| formula | symmetry | case | theory | remark | computed surface bandgap E_g [eV] |
|---|---|---|---|---|---|
| Sr2Cu3O5 | Cmmm | (100) surface, ending in Sr2Cu3O5 over Sr2Cu3O5 | r²SCAN | - | 0.47 |
| orthorhombic K₂SnCl₄·H₂O | Pnma | (100) slab, terminated by 2 Cl, with H, Sn, HO and 2 K beneath | r²SCAN | - | 4.00 |
| Cs₂KFeF₆ double perovskite | - | (110) slab, terminated by 2 F, with Cs₂KFeF₂ beneath | r²SCAN+U | - | 3.37 |
| tetragonal Ba₃Zr₂Se₇ | I4/mmm | (001) slab, Se-terminated, with Ba beneath | r²SCAN+rVV10 | - | 0.24 |
| monoclinic BaSi(PO₄)₂ | C2/m | (100) slab, O-terminated, with O beneath | r²SCAN | - | 4.72 |
| BiCuPdS3 | P212121 | (001) surface, ending in Cu over 2 S | r²SCAN | - | 0.66 |
| AgPdF6 | P-1 | (111) surface, ending in 0.5 F (out of AgPdF2) over half a plane of F, half a plane of AgPdF2, half a plane of F, 2 F, AgPdF1.5 (out of AgPdF2) and 2 F | r²SCAN | - | 0.12 |
| cinnabar-type HgSe | - | (101̄0) slab, Se-terminated, with Hg beneath | r²SCAN+rVV10 | - | 1.03 |
| layered perovskite NaLaTiO₄ | - | (001) slab, Na-terminated, with O beneath | r²SCAN | - | 3.02 |
| monoclinic VF₄ | P2₁/c | (311̄) slab, terminated by F (out of V₂F₂), with 2 F, F, V₂F (out of V₂F₂) and F beneath | r²SCAN+U+rVV10 | - | 1.03 |
| triclinic CaCO₃ | P1̄ | (001) slab, O-terminated, with O and CaC beneath | r²SCAN | - | 5.22 |
| monoclinic Y₂CuFeO₆ | P2₁/c | (010) slab, terminated by 2 O, with Y beneath | r²SCAN+U | - | 0.53 |
| tetragonal ErZnAsO | P4/nmm | (001) slab, terminated by a half layer of Zn, with As beneath | r²SCAN | 4f levels left out | 0.00 |
| LaInF6 | Fm-3m | (210) surface, ending in F over F and LaInF2 | r²SCAN | - | 4.49 |
| trigonal Ba₂Mg₁₂Sn₇ | P3̄ | (0001) slab, BaMg₆Sn₃-terminated, with Sn beneath | r²SCAN | - | 0.11 |
| monoclinic Sc₂O₂(SeO₃) | P2₁/c | (211̄) slab, terminated by OSe (out of Sc₂OSe), with O, a half layer of O, a half layer of O, O, 2 O, O, 2 Sc (out of Sc₂OSe) and Sc₂OSe beneath | r²SCAN | - | 4.48 |
| orthorhombic Mg₂PdO₄ | Cmmm | (201) slab, O-terminated, with Mg₂PdO₂ beneath | r²SCAN | - | 1.09 |
| monoclinic LaV(PO₄)₂ | C2 | (100) slab, O-terminated, with O beneath | r²SCAN+U | - | 1.57 |
| NaYO2 | C2/c | (24-1) surface, ending in NaYO2 over NaYO2 | r²SCAN | - | 3.79 |
| thortveitite (Sc₂Si₂O₇) | C2/m | (010) slab, Sc-terminated, with 2 O beneath | r²SCAN | - | 4.53 |
| orthorhombic AgPdGaO₄ | Imma | (101) slab, terminated by a half layer of Ga, with Ag beneath | r²SCAN | - | 0.00 |
| Cu2V2O7 | Fdd2 | (110) surface, ending in 3 O (out of CuVO4) over CuVO (out of CuVO4) and V | r²SCAN | - | 1.24 |
| SrMgSbF | P4/nmm | (102) surface, ending in MgF over Sb | r²SCAN | - | 1.11 |
| triclinic GeSi₁₅ | P1̄ | (131) slab, GeSi₁₅-terminated, with GeSi₁₅ beneath | r²SCAN | - | 0.00 |
| SrZr4(PO4)6 | R-3 | (10-14) surface, ending in O over ZrO | r²SCAN | - | 3.57 |
| triclinic C₁₂H₁₂BN₈Tl | P1̄ | (100) slab, Tl-terminated, with H beneath | r²SCAN+rVV10 | - | 3.91 |
| orthorhombic LiSCN | Pnma | (011) slab, S-terminated, with Li beneath | r²SCAN | - | 3.95 |
| lanarkite (Pb₂O(SO₄)) | - | (110) slab, Pb-terminated, with O beneath | r²SCAN | - | 3.61 |
| monoclinic C₆H₇BrN₂O₃Pb | P2₁/c | (001) slab, H-terminated, with 2 H (out of H₂N), N (out of H₂N), C and C beneath | r²SCAN+rVV10 | - | 2.20 |
| rhombohedral Ca₄PtO₆ | R3̄c | (112̄0) slab, Ca₂O₂-terminated, with Ca beneath | r²SCAN | - | 2.74 |
| monoclinic Sb₄(P₂Se₆)₃ | P2₁/c | (100) slab, terminated by 2 Se, with Se beneath | r²SCAN+rVV10 | - | 0.00 |
| NdSF | P4/nmm | (101) surface, ending in S over F | r²SCAN | 4f levels left out | 1.39 |